bare Mo(110), reaction MoCl5 → MoCl4* + Cl* at a full inhibitor layer of butanoic acid (bound by nPrCOOH → C4H7O* + O* + ½ H2; 3.9 per nm²), less one molecule per cell,, 1.54 nm² cell, gas at 10 Pa by transition-state theory on rev-vdW-DF2//r2SCAN+rVV10 (remark: not checked against measurements; other bonds change too; with estimated vibrations) => base-10 logarithm of the per-site net rate in s⁻¹ at 250 °C, assuming no competing reactions 4.1, base-10 logarithm of the per-site net rate in s⁻¹ at 400 °C, assuming no competing reactions 4.1, base-10 logarithm of the per-site net rate in s⁻¹ at 550 °C, assuming no competing reactions 3.9
a-Si$_3$N$_4$ slab terminated by NH$_2$ (4.3 nm⁻²) and NH (4.3 nm⁻²), reaction N-H* + MoO2Cl2 → N-MoO2Cl* + HCl at a full inhibitor layer of 2,2,6,6-tetramethyl-3,5-heptanedione (enol) (bound by Hthd + NH2* → C11H19O2* + NH3; 1.7 per nm²), 1.16 nm² supercell, gas pressure 10 Pa by transition-state theory on rev-vdW-DF2//r2SCAN+rVV10 (remark: not checked against measurements; from a constrained structure, not a true saddle; its edge-sharing tetrahedra may be unusually reactive; one patch of a glass that a learned potential made; the slab has a lower form; with estimated vibrations) => base-10 logarithm of the per-site net rate in s⁻¹ at 250 °C, assuming no competing reactions -14.6, base-10 logarithm of the per-site net rate in s⁻¹ at 400 °C, assuming no competing reactions -11.4, base-10 logarithm of the per-site net rate in s⁻¹ at 550 °C, assuming no competing reactions -9.3
amorphous SiO$_2$ with 4.1×10¹⁴ OH/cm², reaction MoF6 → MoF5* + F* at a full inhibitor layer of butylphosphonic acid (bound by BuPO3H2 + OH* → PC4H10O3* + H2O; 3.4 per nm²), less one molecule per cell,, 1.45 nm² supercell, gas pressure 10 Pa by transition-state theory on optB88-vdW//r2SCAN+rVV10 (remark: not checked against measurements; an unconfirmed saddle; one patch of a glass that a learned potential made; the product can fall back, so it assumes a further step that takes 1 s; the slab has a lower form; with estimated vibrations) => base-10 logarithm of the per-site net rate in s⁻¹ at 250 °C, assuming no competing reactions -11.4, base-10 logarithm of the per-site net rate in s⁻¹ at 400 °C, assuming no competing reactions -12.0, base-10 logarithm of the per-site net rate in s⁻¹ at 550 °C, assuming no competing reactions -12.4
bare amorphous Al$_2$O$_3$ substrate, reaction HfCl4 → HfCl3* + Cl*, 1.11 nm² supercell, gas pressure 10 Pa by transition-state theory on rev-vdW-DF2//r2SCAN+rVV10 (remark: this method missed its lab check on sticking probabilities; one patch of a glass that a learned potential made; the product can fall back, so it assumes a further step that takes 1 s) => base-10 logarithm of the per-site net rate in s⁻¹ at 150 °C, assuming no competing reactions 1.9, base-10 logarithm of the per-site net rate in s⁻¹ at 250 °C, assuming no competing reactions 1.5, base-10 logarithm of the per-site net rate in s⁻¹ at 350 °C, assuming no competing reactions 1.3, base-10 logarithm of the per-site net rate in s⁻¹ at 450 °C, assuming no competing reactions 1.1
bare (110) face of tungsten, reaction HfI4 → HfI3* + I* at a full inhibitor layer of acetic acid (bound by AcOH → C2H3O2* + ½ H2; 7.4 per nm²), 1.48 nm² supercell, gas pressure 10 Pa by transition-state theory on optB88-vdW//r2SCAN+rVV10 (remark: not checked against measurements; from a constrained structure, not a true saddle; the final products' energy is unknown; with estimated vibrations) => base-10 logarithm of the per-site net rate in s⁻¹ at 150 °C, assuming no competing reactions -48.8, base-10 logarithm of the per-site net rate in s⁻¹ at 250 °C, assuming no competing reactions -39.9, base-10 logarithm of the per-site net rate in s⁻¹ at 350 °C, assuming no competing reactions -33.8
Si(100)-(2×1), with one H on each dimer atom, reaction Si-H* + BCl3 → Si-Cl* + BHCl2, 1.18 nm² cell, gas at 10 Pa by transition-state theory on r2SCAN+rVV10 (remark: this method missed its lab check on sticking probabilities) => base-10 logarithm of the per-site net rate in s⁻¹ at 150 °C, assuming no competing reactions -5.1, base-10 logarithm of the per-site net rate in s⁻¹ at 250 °C, assuming no competing reactions -4.0, base-10 logarithm of the per-site net rate in s⁻¹ at 350 °C, assuming no competing reactions -3.3, base-10 logarithm of the per-site net rate in s⁻¹ at 450 °C, assuming no competing reactions -2.8
hydroxylated monoclinic ZrO$_2$($\bar{1}$11) facet bearing 4.5 bridging OH groups per square nanometer, reaction RuCp2 → Ru(C5H5)* + C5H5* (RuCp2 = bis(cyclopentadienyl)ruthenium), 1.33 nm² supercell, gas pressure 10 Pa by transition-state theory on r2SCAN+rVV10 (remark: this method missed its lab check on sticking probabilities; the product can fall back, so it assumes a further step that takes 1 s; the saddle may be that of another motion; with estimated vibrations) => base-10 logarithm of the per-site net rate in s⁻¹ at 150 °C, assuming no competing reactions -18.1, base-10 logarithm of the per-site net rate in s⁻¹ at 250 °C, assuming no competing reactions -17.0, base-10 logarithm of the per-site net rate in s⁻¹ at 350 °C, assuming no competing reactions -16.3, base-10 logarithm of the per-site net rate in s⁻¹ at 450 °C, assuming no competing reactions -15.8
wurtzite CoO(0001) with 5.7 bridging OH per nm² (a model of cobalt's native oxide), reaction [C2H3O2]* + HfCl4 → Cl* + [C2H3O2]HfCl3* at a full inhibitor layer of acetic acid (bound by AcOH + OH* → C2H3O2* + H2O; 5.7 per nm²), 1.40 nm² cell, gas at 10 Pa by transition-state theory on rev-vdW-DF2//r2SCAN+rVV10 (remark: not checked against measurements; a higher saddle may lie on the way; an unconfirmed saddle; in the adsorbed product the ligand only bridges to the surface; the product can fall back, so it assumes a further step that takes 1 s; this method nearly closes the oxide's gap; with estimated vibrations) => base-10 logarithm of the per-site net rate in s⁻¹ at 150 °C, assuming no competing reactions -2.7, base-10 logarithm of the per-site net rate in s⁻¹ at 250 °C, assuming no competing reactions -2.7, base-10 logarithm of the per-site net rate in s⁻¹ at 350 °C, assuming no competing reactions -4.1